First-principles data

formula & case & theory & remark & energy of the transition state with respect to the separated reactants [eV] & transition-state energy relative to the adsorbed state [eV] & shift of the transition-state energy by the inhibitor, inhibited less uninhibited surface, each at its best site [eV] \\
\hline
OH-terminated amorphous SiO$_2$ (4.1 OH nm⁻²) & reaction O-H* + SiH(NMe2)3 → O-SiH(NMe2)2* + HNMe2 (SiH(NMe2)3 = tris(dimethylamino)silane) at a full inhibitor layer of (dimethylamino)trimethylsilane (bound by SiMe3(NMe2) + H* → SiC3H9* + C2H7N; 2.8 per nm²), less one molecule per cell,, in-plane cell area 1.45 nm² & HSE06-D3(BJ)//r2SCAN+rVV10 & not checked against measurements; a higher saddle may lie on the way; an unconfirmed saddle; one patch of a glass that a learned potential made; the slab has a lower form & 0.24 & 1.01 & 0.86 \\